| compound | space group | system | functional | calculated E_gap [eV] | experiment |
|---|---|---|---|---|---|
| β-cristobalite silica | I-42d | (100)-plane biaxial strain: +3% | hybrid DFT (HSE06) | 7.21 | unstrained SiO2 (phase not stated): band gap = 9.0 eV (indirect) |
| Y2OH4 | R-3m | - | hybrid DFT (HSE06) | 1.79 | - |
| TaSi | Pnma | uniaxial [001] strain of +0.5% | HSEsol+SOC | 0.00 | - |
| MgCd2ZnSO3 | Pm | - | HSE12s | 1.89 | - |